Simulation summary

Crystal & Symmetry & Functional & Remark & Heat of formation [eV atom⁻¹] & observed \\
\hline
ZnCdGeSiAs$_{4}$ & I$\bar{4}$ & optB88-vdW & doubtful: it includes the strain energy of another functional's geometry & -0.06 & - \\
CdTl$_{4}$P$_{4}$S & R3m & DFT-LDA & - & 0.04 & - \\
KLa$_{2}$F$_{7}$ & Cmmm & r2SCAN meta-GGA & - & -4.08 & - \\
VIrPd & P6$_{3}$/mmc & SevenNet-0 (machine-learned potential) & - & -0.20 & - \\
CrSn$_{2}$ & P6$_{2}$22 & DFT-LDA & not the ground state; doubtful: it includes the strain energy of another functional's geometry & 0.51 & - \\
Sc$_{2}$HfAlC & P4/mmm & DFT-LDA & - & -0.62 & - \\
ordered Zr$_{1.5}$Ti$_{0.5}$N & Amm2 & vdW-DF & - & -1.38 & - \\
SiAsS & P$\bar{1}$ & rVV10 & - & -0.33 & - \\
K2CdThS4 & P2/m & DFT (PBEsol) & - & -1.41 & - \\
CsZn4P2As & P4/mmm & MACE-MPA-0+D3(BJ) (machine-learned potential) & - & -0.26 & - \\
Mg$_{4}$RhAu & P4/mmm & r2SCAN meta-GGA & - & -0.44 & - \\
Ag$_{2}$HgGeTe$_{2}$Se$_{2}$ & C2 & DFT (PBEsol) & - & -0.11 & - \\
PdAuCu$_{2}$ & R3m & DFT (PBEsol) & - & -0.01 & - \\
CuS & F-43m & DFT-LDA & - & -0.35 & CuS (hexagonal, P63/mmc): formation enthalpy = -53 kJ/mol \\
Mg$_{3}$Pb$_{3}$Se$_{5}$Te & P3m1 & r2SCAN meta-GGA & - & -0.91 & - \\
ordered Pd$_{2}$Si$_{0.75}$Ge$_{0.25}$ & I4mm & r2SCAN+SOC & - & -0.58 & - \\
ScYPt2 & Amm2 & DFT (PBEsol) & - & -1.16 & - \\
NaLiZrF$_{6}$ & P312 & r2SCAN meta-GGA & - & -3.65 & - \\
Mg$_{2}$NbAg$_{3}$ & P4/mmm & MACE-MPA-0 (machine-learned potential) & - & -0.03 & - \\
LiBaBO$_{3}$ & C2/m & OFR2 & - & -2.60 & - \\
PbZn$_{3}$Se$_{2}$Te$_{2}$ & Cm & OFR2 & - & -0.48 & - \\
HfMoSi & Ima2 & HSE06 hybrid DFT & doubtful: it includes the strain energy of another functional's geometry & -0.56 & - \\
CaHg$_{4}$S$_{3}$Te$_{2}$ & R3m & DFT (PBEsol) & - & -0.35 & - \\
K$_{2}$CaI$_{3}$Br & Cm & SevenNet-l3i5+D3(BJ) (machine-learned potential) & - & -1.90 & - \\